{"compound": "ordered Mg0.5Zn0.5Cl2", "space_group": "No. 12", "method": "SevenNet-0+D3(BJ) (machine-learned potential)", "bulk modulus [GPa]": 22}
{"compound": "ZnTiO2Cl2", "space_group": "No. 25", "system": "freestanding sheet, layer count 2", "method": "PBE+D3(BJ)", "remark": "doubtful", "ionization energy [eV]": 7.0}
{"compound": "SiCO4", "space_group": "C2221", "system": "Al substituting for C, 1 in 4", "method": "PBEsol", "lattice constant a [Å]": 6.579, "lattice constant b [Å]": 6.522, "lattice constant c [Å]": 6.416, "mean distance from the doped site to its 4 nearest neighbours [Å]": 1.733, "change in volume per atom [%]": 12.48}
{"compound": "La2CuSi", "space_group": "No. 123", "system": "(110)-oriented surface, film thickness 10.3 Å", "method": "MACE-MPA-0 (machine-learned potential)", "surface energy [J/m2]": 0.6}
{"compound": "ordered Si0.5Ge2.5N4", "space_group": "No. 6", "system": "neutral N vacancy (site 3 of 8), supercell of 28 atoms", "method": "SCAN", "remark": "doubtful: the moment doesn't fit the electron count, so bands are partly filled on this k-mesh", "net spin moment of the cell [μB]": 0.500, "largest spin moment on one atom [μB]": 0.075}
{"compound": "Al2B2P3N", "space_group": "P-6m2", "method": "rVV10", "mean electron effective mass [m_e]": 0.28}
{"compound": "Al3NPAs", "space_group": "No. 156", "system": "(11-20)-oriented surface, film thickness 5.5 Å", "method": "PBE", "electron affinity [eV]": 4.6}
{"compound": "Sr2SnS4", "space_group": "No. 40", "system": "neutral Sr vacancy (8-fold site), 28-site supercell, all Δμ = 0 relative to the elemental phases", "method": "PET-OMat-S (machine-learned potential)", "formation energy [eV]": 6.9}
{"compound": "tetragonal LiBO2", "system": "neutral interstitial H atom, supercell of 32 atoms", "method": "PBEsol+D3", "net spin moment of the cell [μB]": 1, "largest spin moment on one atom [μB]": 0.436}
{"compound": "orthorhombic WP2", "system": "(010)-oriented surface, film thickness 5.6 Å", "method": "PET-OMAD-S (machine-learned potential)", "surface energy [J/m2]": 1.4}
{"compound": "zinc-blende TaC", "system": "(110)-oriented surface, film thickness 8.4 Å", "method": "LDA", "surface energy [J/m2]": 2.6, "lab value": "TaC (phase not stated): mean surface energy 1.29 J/m² (1373 K)"}
{"compound": "ordered Ga0.6Al0.4P0.6As0.4", "space_group": "No. 160", "system": "(11-20)-oriented surface, film thickness 7.8 Å", "method": "LDA", "ionization energy [eV]": 5.5}
{"compound": "Li9PN2", "space_group": "No. 166", "method": "PBEsol", "volume [Å³/atom]": 13}
{"compound": "BaPbTi2O6", "space_group": "I4mm", "system": "neutral Ba interstitial, 30-atom cell, from the pure elements", "method": "PBEsol", "remark": "doubtful", "formation energy [eV]": 6.1}
{"compound": "A-La2O3", "system": "N at the O position (6-fold site), +1.5% (0001) epitaxial strain, dopant fraction 1/18", "method": "PBE+D3", "remark": "doubtful: it includes the strain energy of another functional's geometry", "substitution energy [eV]": 5.0}
{"compound": "LiSbSe2", "space_group": "No. 8", "system": "(010)-oriented surface, film thickness 8.6 Å", "method": "HSE06@PBE", "theoretical smallest direct gap [eV]": 0.821}
{"compound": "Sc2In2AlN5", "space_group": "C2/m", "system": "(100) surface, 18.3 Å film", "method": "r²SCAN", "work function [eV]": 5.2}
{"compound": "Ag2PdO2", "space_group": "No. 71", "system": "(010)-oriented surface, film thickness 9.1 Å", "method": "r²SCAN", "work function [eV]": 4.9}
{"compound": "BaZn2Sn2", "system": "thin film exposing the (100) face, ca. 7 Å thick", "method": "WC", "density of states within about 0.2 eV of the Fermi level [states/eV per atom]": 0.408}
{"compound": "Ga2AlSb3", "space_group": "No. 44", "system": "(100)-oriented surface, film thickness 8.7 Å", "method": "optB88-vdW", "remark": "doubtful: it includes the strain energy of another functional's geometry", "surface energy [J/m2]": 0.6}
{"compound": "LaRu2As2", "space_group": "No. 139", "system": "neutral interstitial Ru, 25-site supercell, all Δμ = 0 relative to the elemental phases", "method": "PBEsol", "formation energy [eV]": 2.3}
{"compound": "B3 AlP", "system": "(110)-oriented surface, film thickness 7.7 Å", "method": "r²SCAN", "electron affinity [eV]": 4.2}
{"compound": "InSe", "space_group": "No. 160", "system": "freestanding sheet, layer count 3", "method": "PBE+D3(BJ)", "theoretical smallest direct gap [eV]": 0.884, "lab value": "bulk InSe (rhombohedral, R3m): smallest direct gap 1.35 eV"}
{"compound": "HfMoN2", "space_group": "No. 187", "system": "(11-20)-oriented surface, film thickness 6.0 Å", "method": "PBE", "work function [eV]": 3.9}
{"compound": "half-Heusler YAuSn", "system": "(110)-oriented surface, film thickness 7.0 Å", "method": "PBEsol", "surface energy [J/m2]": 1.4}
{"compound": "Pd5Pt3Se8", "space_group": "No. 1", "method": "r²SCAN", "remark": "doubtful: it includes the strain energy of another functional's geometry", "formation energy [eV/atom]": -0.4}
{"compound": "Al2Cu", "space_group": "No. 71", "system": "(110)-oriented surface, film thickness 9.0 Å", "method": "PBE", "density of states within about 0.2 eV of the Fermi level [states/eV per atom]": 0.322}
{"compound": "Ru2CoCuAl8", "space_group": "No. 123", "system": "neutral Ru vacancy (next to 8 Al and 2 Co), supercell of 24 atoms", "method": "PBE", "density of states within about 0.4 eV of the Fermi level [states/eV per atom]": 0.410}
{"compound": "anti-CdI2-type Ti2O", "system": "(10-10)-oriented surface, film thickness 5.2 Å", "method": "PBE", "surface energy [J/m2]": 2.5}
{"compound": "HfNbCN", "space_group": "No. 160", "system": "(11-20)-oriented surface, film thickness 6.3 Å", "method": "r²SCAN", "theoretical band gap [eV]": 0.0}
{"compound": "InGa2SbAs2", "space_group": "No. 156", "system": "(11-20)-oriented surface, film thickness 4.3 Å", "method": "PBE", "surface energy [J/m2]": 0.4}
{"compound": "Sc4ZrTi2O12", "space_group": "No. 148", "method": "SevenNet-0+D3(BJ) (machine-learned potential)", "bulk modulus [GPa]": 177}